DFT results

Crystal, Case, Theory, Remark, "N 1s binding energy (referenced to the vacuum level of the adsorbate-free surface, calibrated to one measured line) [eV]", ΔEB(N 1s) relative to the substrate line [eV]
bare β-Si3N4(10-10), "surface N atom (bonded to 4 Si; 1.9 Å below the adsorbate-free surface's top heavy atom) beside intact adsorbed Hf(NMe2)4, coverage 0.76 per nm²", HSE06 ΔSCF on r2SCAN+rVV10 geometries, "its lab check passed, but had no case like this; at best metastable, as a reacted form is lower; a bond of the surface opens", 404.22, 0.63